When electron carriers in 3R-CuRhO<sub>2</sub> is calculated with r²SCAN + SOC (remark: The undoped crystal's own electrons and holes change the coefficient by 10 μV/K or more up to 10¹⁹ per cm³ at 900 K, and the second set's often at heavier doping and lower temperature too. Those values hang on the gap, and on giving electrons and holes the same relaxation time. r2SCAN usually makes a gap too narrow. HSE06 gives these bands a gap of 2.26 eV), the Seebeck coefficient S at T = 600 K and doping concentration 1e+18 cm⁻³ is -677 μV K⁻¹, the Seebeck coefficient S at T = 600 K and doping concentration 1e+19 cm⁻³ is -480 μV K⁻¹, the Seebeck coefficient S at T = 600 K and doping concentration 1e+20 cm⁻³ is -285 μV K⁻¹ and the Seebeck coefficient S at T = 600 K and doping concentration 1e+21 cm⁻³ is -115 μV K⁻¹.
We ran r²SCAN + SOC on valence-band holes in tetragonal BaSr<sub>3</sub>Sb<sub>2</sub>O (#107) (remark: The undoped crystal's own electrons and holes change the coefficient by 10 μV/K or more up to 10¹⁸ per cm³ at 900 K, and the second set's often at heavier doping and lower temperature too. Those values hang on the gap, and on giving electrons and holes the same relaxation time. r2SCAN usually makes a gap too narrow. HSE06 gives these bands a gap of 1.13 eV) and found that its Seebeck coefficient S at T = 600 K and doping concentration 1e+18 cm⁻³ is 508 μV K⁻¹, its Seebeck coefficient S at T = 600 K and doping concentration 1e+19 cm⁻³ is 312 μV K⁻¹, its Seebeck coefficient S at T = 600 K and doping concentration 1e+20 cm⁻³ is 135 μV K⁻¹ and its Seebeck coefficient S at T = 600 K and doping concentration 1e+21 cm⁻³ is 48 μV K⁻¹.
When valence-band holes in zinc-blende cadmium(II) selenide (#216) is calculated with HSE06 + SOC, the Seebeck coefficient S at T = 600 K and doping concentration 1e+18 cm⁻³ is 601 μV K⁻¹, the Seebeck coefficient S at T = 600 K and doping concentration 1e+19 cm⁻³ is 404 μV K⁻¹, the Seebeck coefficient S at T = 600 K and doping concentration 1e+20 cm⁻³ is 216 μV K⁻¹ and the Seebeck coefficient S at T = 600 K and doping concentration 1e+21 cm⁻³ is 88 μV K⁻¹.
When holes in Cd3TeO6 (R-3) is calculated with r²SCAN + SOC (remark: The undoped crystal's own electrons and holes change the coefficient by 10 μV/K or more up to 10¹⁸ per cm³ at 900 K, and the second set's often at heavier doping and lower temperature too. Those values hang on the gap, and on giving electrons and holes the same relaxation time. r2SCAN usually makes a gap too narrow. HSE06 gives these bands a gap of 2.44 eV), the Seebeck coefficient S at T = 600 K and doping concentration 1e+18 cm⁻³ is 824 μV K⁻¹, the Seebeck coefficient S at T = 600 K and doping concentration 1e+19 cm⁻³ is 625 μV K⁻¹, the Seebeck coefficient S at T = 600 K and doping concentration 1e+20 cm⁻³ is 427 μV K⁻¹ and the Seebeck coefficient S at T = 600 K and doping concentration 1e+21 cm⁻³ is 229 μV K⁻¹.
We ran r²SCAN + SOC on electron carriers in cotunnite-type calcium dihydride and found that its Seebeck coefficient S at T = 600 K and doping concentration 1e+18 cm⁻³ is -672 μV K⁻¹, its Seebeck coefficient S at T = 600 K and doping concentration 1e+19 cm⁻³ is -474 μV K⁻¹, its Seebeck coefficient S at T = 600 K and doping concentration 1e+20 cm⁻³ is -280 μV K⁻¹ and its Seebeck coefficient S at T = 600 K and doping concentration 1e+21 cm⁻³ is -111 μV K⁻¹.
When holes in HoPO4 (I41/amd) is calculated with r²SCAN + SOC, the Seebeck coefficient S at T = 600 K and doping concentration 1e+18 cm⁻³ is 807 μV K⁻¹, the Seebeck coefficient S at T = 600 K and doping concentration 1e+19 cm⁻³ is 609 μV K⁻¹, the Seebeck coefficient S at T = 600 K and doping concentration 1e+20 cm⁻³ is 412 μV K⁻¹ and the Seebeck coefficient S at T = 600 K and doping concentration 1e+21 cm⁻³ is 232 μV K⁻¹.
We ran r²SCAN + SOC on valence-band holes in tetragonal magnesium metastannate (#140) and found that its Seebeck coefficient S at T = 600 K and doping concentration 1e+18 cm⁻³ is 860 μV K⁻¹, its Seebeck coefficient S at T = 600 K and doping concentration 1e+19 cm⁻³ is 661 μV K⁻¹, its Seebeck coefficient S at T = 600 K and doping concentration 1e+20 cm⁻³ is 463 μV K⁻¹ and its Seebeck coefficient S at T = 600 K and doping concentration 1e+21 cm⁻³ is 263 μV K⁻¹.
We ran HSE06 + SOC on holes in BaAl(BO3)F2 (P63/m) (remark: The holes are so heavy that they may hop rather than move in bands, which the calculation assumes) and found that its Seebeck coefficient S at T = 600 K and doping concentration 1e+18 cm⁻³ is 854 μV K⁻¹, its Seebeck coefficient S at T = 600 K and doping concentration 1e+19 cm⁻³ is 656 μV K⁻¹, its Seebeck coefficient S at T = 600 K and doping concentration 1e+20 cm⁻³ is 457 μV K⁻¹ and its Seebeck coefficient S at T = 600 K and doping concentration 1e+21 cm⁻³ is 258 μV K⁻¹.
When electron carriers in orthorhombic tellurium(IV) oxide (#26) is calculated with r²SCAN + SOC, the Seebeck coefficient S at T = 600 K and doping concentration 1e+18 cm⁻³ is -709 μV K⁻¹, the Seebeck coefficient S at T = 600 K and doping concentration 1e+19 cm⁻³ is -511 μV K⁻¹, the Seebeck coefficient S at T = 600 K and doping concentration 1e+20 cm⁻³ is -315 μV K⁻¹ and the Seebeck coefficient S at T = 600 K and doping concentration 1e+21 cm⁻³ is -137 μV K⁻¹.
When electrons in Ag2GeTe3 (Cc) is calculated with HSE06 + SOC, the Seebeck coefficient S at T = 600 K and doping concentration 1e+18 cm⁻³ is -245 μV K⁻¹, the Seebeck coefficient S at T = 600 K and doping concentration 1e+19 cm⁻³ is -164 μV K⁻¹ and the Seebeck coefficient S at T = 600 K and doping concentration 1e+20 cm⁻³ is -130 μV K⁻¹.
We ran HSE06 + SOC on valence-band holes in rhombohedral CdPdF<sub>6</sub> (#148) and found that its Seebeck coefficient S at T = 600 K and doping concentration 1e+18 cm⁻³ is 833 μV K⁻¹, its Seebeck coefficient S at T = 600 K and doping concentration 1e+19 cm⁻³ is 635 μV K⁻¹, its Seebeck coefficient S at T = 600 K and doping concentration 1e+20 cm⁻³ is 436 μV K⁻¹ and its Seebeck coefficient S at T = 600 K and doping concentration 1e+21 cm⁻³ is 237 μV K⁻¹.
We ran r²SCAN + SOC on electron carriers in monoclinic Sr<sub>6</sub>TeSe<sub>5</sub> (#12) and found that its Seebeck coefficient S at T = 600 K and doping concentration 1e+18 cm⁻³ is -579 μV K⁻¹, its Seebeck coefficient S at T = 600 K and doping concentration 1e+19 cm⁻³ is -382 μV K⁻¹, its Seebeck coefficient S at T = 600 K and doping concentration 1e+20 cm⁻³ is -193 μV K⁻¹ and its Seebeck coefficient S at T = 600 K and doping concentration 1e+21 cm⁻³ is -54 μV K⁻¹.
When electron carriers in rhombohedral K<sub>2</sub>BaMo<sub>2</sub>O<sub>8</sub> (#166) is calculated with HSE06 + SOC, the Seebeck coefficient S at T = 600 K and doping concentration 1e+18 cm⁻³ is -783 μV K⁻¹, the Seebeck coefficient S at T = 600 K and doping concentration 1e+19 cm⁻³ is -585 μV K⁻¹, the Seebeck coefficient S at T = 600 K and doping concentration 1e+20 cm⁻³ is -387 μV K⁻¹ and the Seebeck coefficient S at T = 600 K and doping concentration 1e+21 cm⁻³ is -192 μV K⁻¹.
When electron carriers in tetragonal ordered MgSe<sub>0.5</sub>S<sub>0.5</sub> (#122) is calculated with HSE06 + SOC, the Seebeck coefficient S at T = 600 K and doping concentration 1e+18 cm⁻³ is -398 μV K⁻¹, the Seebeck coefficient S at T = 600 K and doping concentration 1e+19 cm⁻³ is -208 μV K⁻¹ and the Seebeck coefficient S at T = 600 K and doping concentration 1e+20 cm⁻³ is -71 μV K⁻¹.
When valence-band holes in r-boron monosulfide (#166) is calculated with HSE06 + SOC, the Seebeck coefficient S at T = 600 K and doping concentration 1e+18 cm⁻³ is 565 μV K⁻¹, the Seebeck coefficient S at T = 600 K and doping concentration 1e+19 cm⁻³ is 368 μV K⁻¹, the Seebeck coefficient S at T = 600 K and doping concentration 1e+20 cm⁻³ is 179 μV K⁻¹ and the Seebeck coefficient S at T = 600 K and doping concentration 1e+21 cm⁻³ is 49 μV K⁻¹.
When electrons in C2H8NNaO6P2 (P-1) is calculated with r²SCAN + SOC, the Seebeck coefficient S at T = 600 K and doping concentration 1e+18 cm⁻³ is -555 μV K⁻¹, the Seebeck coefficient S at T = 600 K and doping concentration 1e+19 cm⁻³ is -358 μV K⁻¹, the Seebeck coefficient S at T = 600 K and doping concentration 1e+20 cm⁻³ is -173 μV K⁻¹ and the Seebeck coefficient S at T = 600 K and doping concentration 1e+21 cm⁻³ is -40 μV K⁻¹.
We ran r²SCAN + SOC on electrons in MgHg4Te5 (I-4m2) (remark: The undoped crystal's own electrons and holes change the coefficient by 10 μV/K or more up to 10¹⁸ per cm³ at 300 K, up to 10¹⁸ at 600 K and up to 10¹⁹ at 900 K, and the second set's often at heavier doping and lower temperature too. Those values hang on the gap, and on giving electrons and holes the same relaxation time. r2SCAN usually makes a gap too narrow. HSE06 gives these bands a gap of 0.22 eV) and found that its Seebeck coefficient S at T = 600 K and doping concentration 1e+18 cm⁻³ is -81 μV K⁻¹ and its Seebeck coefficient S at T = 600 K and doping concentration 1e+19 cm⁻³ is -81 μV K⁻¹.
When valence-band holes in trigonal sodium hexafluoroplatinate(IV) (#150) is calculated with r²SCAN + SOC (remark: The holes are so heavy that they may hop rather than move in bands, which the calculation assumes), the Seebeck coefficient S at T = 600 K and doping concentration 1e+18 cm⁻³ is 811 μV K⁻¹, the Seebeck coefficient S at T = 600 K and doping concentration 1e+19 cm⁻³ is 612 μV K⁻¹, the Seebeck coefficient S at T = 600 K and doping concentration 1e+20 cm⁻³ is 413 μV K⁻¹ and the Seebeck coefficient S at T = 600 K and doping concentration 1e+21 cm⁻³ is 209 μV K⁻¹.
When valence-band holes in matlockite-type calcium hydride bromide is calculated with r²SCAN + SOC, the Seebeck coefficient S at T = 600 K and doping concentration 1e+18 cm⁻³ is 671 μV K⁻¹, the Seebeck coefficient S at T = 600 K and doping concentration 1e+19 cm⁻³ is 474 μV K⁻¹, the Seebeck coefficient S at T = 600 K and doping concentration 1e+20 cm⁻³ is 286 μV K⁻¹ and the Seebeck coefficient S at T = 600 K and doping concentration 1e+21 cm⁻³ is 156 μV K⁻¹.
When electron carriers in monoclinic Cs<sub>3</sub>BAs<sub>2</sub> (#15) is calculated with HSE06 + SOC, the Seebeck coefficient S at T = 600 K and doping concentration 1e+18 cm⁻³ is -613 μV K⁻¹, the Seebeck coefficient S at T = 600 K and doping concentration 1e+19 cm⁻³ is -416 μV K⁻¹, the Seebeck coefficient S at T = 600 K and doping concentration 1e+20 cm⁻³ is -227 μV K⁻¹ and the Seebeck coefficient S at T = 600 K and doping concentration 1e+21 cm⁻³ is -69 μV K⁻¹.
When electron carriers in orthorhombic Ba<sub>2</sub>Sc<sub>2</sub>O<sub>5</sub> (#55) is calculated with HSE06 + SOC, the Seebeck coefficient S at T = 600 K and doping concentration 1e+18 cm⁻³ is -618 μV K⁻¹, the Seebeck coefficient S at T = 600 K and doping concentration 1e+19 cm⁻³ is -421 μV K⁻¹, the Seebeck coefficient S at T = 600 K and doping concentration 1e+20 cm⁻³ is -233 μV K⁻¹ and the Seebeck coefficient S at T = 600 K and doping concentration 1e+21 cm⁻³ is -82 μV K⁻¹.
When holes in MgAu2O4 (I41/a) is calculated with HSE06 + SOC, the Seebeck coefficient S at T = 600 K and doping concentration 1e+18 cm⁻³ is 754 μV K⁻¹, the Seebeck coefficient S at T = 600 K and doping concentration 1e+19 cm⁻³ is 556 μV K⁻¹, the Seebeck coefficient S at T = 600 K and doping concentration 1e+20 cm⁻³ is 363 μV K⁻¹ and the Seebeck coefficient S at T = 600 K and doping concentration 1e+21 cm⁻³ is 181 μV K⁻¹.
We ran HSE06 + SOC on electron carriers in hexagonal CaCuSb (#194) and found that its Seebeck coefficient S at T = 600 K and doping concentration 1e+18 cm⁻³ is -5 μV K⁻¹, its Seebeck coefficient S at T = 600 K and doping concentration 1e+19 cm⁻³ is -98 μV K⁻¹, its Seebeck coefficient S at T = 600 K and doping concentration 1e+20 cm⁻³ is -289 μV K⁻¹ and its Seebeck coefficient S at T = 600 K and doping concentration 1e+21 cm⁻³ is -141 μV K⁻¹.
We ran r²SCAN + SOC on holes in GeSiO4 (P3121) (remark: The holes are so heavy that they may hop rather than move in bands, which the calculation assumes) and found that its Seebeck coefficient S at T = 600 K and doping concentration 1e+18 cm⁻³ is 848 μV K⁻¹, its Seebeck coefficient S at T = 600 K and doping concentration 1e+19 cm⁻³ is 649 μV K⁻¹, its Seebeck coefficient S at T = 600 K and doping concentration 1e+20 cm⁻³ is 451 μV K⁻¹ and its Seebeck coefficient S at T = 600 K and doping concentration 1e+21 cm⁻³ is 253 μV K⁻¹.
We ran HSE06 + SOC on electron carriers in orthorhombic boron nitride (#42) and found that its Seebeck coefficient S at T = 600 K and doping concentration 1e+18 cm⁻³ is -538 μV K⁻¹, its Seebeck coefficient S at T = 600 K and doping concentration 1e+19 cm⁻³ is -341 μV K⁻¹, its Seebeck coefficient S at T = 600 K and doping concentration 1e+20 cm⁻³ is -159 μV K⁻¹ and its Seebeck coefficient S at T = 600 K and doping concentration 1e+21 cm⁻³ is -47 μV K⁻¹.
When holes in NaSr3Be3(BO3)3F4 (R3m) is calculated with r²SCAN + SOC, the Seebeck coefficient S at T = 600 K and doping concentration 1e+18 cm⁻³ is 695 μV K⁻¹, the Seebeck coefficient S at T = 600 K and doping concentration 1e+19 cm⁻³ is 497 μV K⁻¹, the Seebeck coefficient S at T = 600 K and doping concentration 1e+20 cm⁻³ is 302 μV K⁻¹ and the Seebeck coefficient S at T = 600 K and doping concentration 1e+21 cm⁻³ is 119 μV K⁻¹.
When electron carriers in orthorhombic (H<sub>3</sub>O)LiSO<sub>4</sub> (#33) is calculated with HSE06 + SOC, the Seebeck coefficient S at T = 600 K and doping concentration 1e+18 cm⁻³ is -514 μV K⁻¹, the Seebeck coefficient S at T = 600 K and doping concentration 1e+19 cm⁻³ is -318 μV K⁻¹ and the Seebeck coefficient S at T = 600 K and doping concentration 1e+20 cm⁻³ is -139 μV K⁻¹.
When holes in YAl7N8 (Cm) is calculated with r²SCAN + SOC (remark: The holes are so heavy that they may hop rather than move in bands, which the calculation assumes), the Seebeck coefficient S at T = 600 K and doping concentration 1e+18 cm⁻³ is 800 μV K⁻¹, the Seebeck coefficient S at T = 600 K and doping concentration 1e+19 cm⁻³ is 602 μV K⁻¹, the Seebeck coefficient S at T = 600 K and doping concentration 1e+20 cm⁻³ is 403 μV K⁻¹ and the Seebeck coefficient S at T = 600 K and doping concentration 1e+21 cm⁻³ is 205 μV K⁻¹.
When electrons in La2SiO5 (C2/c) is calculated with r²SCAN + SOC, the Seebeck coefficient S at T = 600 K and doping concentration 1e+18 cm⁻³ is -559 μV K⁻¹, the Seebeck coefficient S at T = 600 K and doping concentration 1e+19 cm⁻³ is -362 μV K⁻¹, the Seebeck coefficient S at T = 600 K and doping concentration 1e+20 cm⁻³ is -175 μV K⁻¹ and the Seebeck coefficient S at T = 600 K and doping concentration 1e+21 cm⁻³ is -13 μV K⁻¹.
When holes in Cs2Ni3S4 (P63/mmc) is calculated with HSE06 + SOC, the Seebeck coefficient S at T = 600 K and doping concentration 1e+18 cm⁻³ is 692 μV K⁻¹, the Seebeck coefficient S at T = 600 K and doping concentration 1e+19 cm⁻³ is 494 μV K⁻¹, the Seebeck coefficient S at T = 600 K and doping concentration 1e+20 cm⁻³ is 296 μV K⁻¹ and the Seebeck coefficient S at T = 600 K and doping concentration 1e+21 cm⁻³ is 110 μV K⁻¹.
When electron carriers in monoclinic K<sub>2</sub>NaBP<sub>2</sub> (#12) is calculated with r²SCAN + SOC, the Seebeck coefficient S at T = 600 K and doping concentration 1e+18 cm⁻³ is -696 μV K⁻¹, the Seebeck coefficient S at T = 600 K and doping concentration 1e+19 cm⁻³ is -498 μV K⁻¹, the Seebeck coefficient S at T = 600 K and doping concentration 1e+20 cm⁻³ is -302 μV K⁻¹ and the Seebeck coefficient S at T = 600 K and doping concentration 1e+21 cm⁻³ is -120 μV K⁻¹.
We ran r²SCAN + SOC on electron carriers in monoclinic Y(SeO<sub>4</sub>)F (#12) and found that its Seebeck coefficient S at T = 600 K and doping concentration 1e+18 cm⁻³ is -651 μV K⁻¹, its Seebeck coefficient S at T = 600 K and doping concentration 1e+19 cm⁻³ is -454 μV K⁻¹, its Seebeck coefficient S at T = 600 K and doping concentration 1e+20 cm⁻³ is -269 μV K⁻¹ and its Seebeck coefficient S at T = 600 K and doping concentration 1e+21 cm⁻³ is -120 μV K⁻¹.